Calculated properties

EuSrO2 (space group P2/m), +1.2% uniaxial strain along [001]
functional: PET-OMat-S (machine-learned potential)
volume per atom: 17.1 A^3/atom